K2WO4 (C2/m), +1.6% biaxial strain in the (001) plane, other dimensions held / GGA-PBEsol / harmonic mean of the directional hole effective masses: 3.286 m_0 / strain energy per atom: 1.926 meV/atom / mean biaxial stress (tension positive): 1.015 GPa
ordered Ge₁.₅Si₁.₅N₄ (Pm), under biaxial strain of -1% in the (001) plane / GGA-PBE (remark: doubtful) / harmonic mean of the directional hole effective masses: 1.340 m_0
elpasolite Cs2LiLaCl6 (Fm-3m), +2.25% shear strain between [001] and [110] / r2SCAN meta-GGA (remark: doubtful) / harmonic mean of the directional hole effective masses: 1.875 m_0
ordered GeS₀.₅Se₀.₅ (Pmn2₁) / DFT-LDA / harmonic mean of the directional hole effective masses: 0.244 m_0